DFT results

hexagonal Pd2Si (P-62m, hexagonal), Zn diffusion by exchange with a vacancy, on Pd's site, paired with a vacancy of Pd, rich limits set by the pure elements or spontaneous vacancies, ignoring other compounds
functional: optB86b-vdW on r²SCAN geometries
remark: the same calculation in r2SCAN missed its lab check; diffusion in real samples may be far faster
Pd-rich activation energy for diffusion via equilibrium vacancies: 2.68 eV
Si-rich activation energy for diffusion via equilibrium vacancies: 1.67 eV

the reaction HCOOH* → HCOO* + H* on Ru(0001) precovered with 1.3 cod per nm², 1.59 nm² cell, cod: 1,5-cyclooctadiene
functional: rev-vdW-DF2
remark: not checked against measurements
reaction energy with each species adsorbed separately: -1.21 eV

SiMe4 adsorbed on fluorinated bixbyite In2O3(111), with 3.4 bridging F per nm², coverage 0.56 per nm², intact
functional: HSE06-D3//r²SCAN+rVV10
remark: not checked against measurements
adsorption energy E_ads (negative = exothermic): -0.79 eV

bare Ni(111), ordered monolayer of the phosphonic acid C6H7O3P (R-PO(OH)2 → RPO3H* + ½ H2, R = phenyl), 4.81 molecules per nm², 2 per cell
functional: BEEF-vdW on rev-vdW-DF2 geometries
remark: not checked against measurements; uncertain by about 0.2 μB
adsorbate-induced shift in the spin moment of the FM slab: 0.2 μB per molecule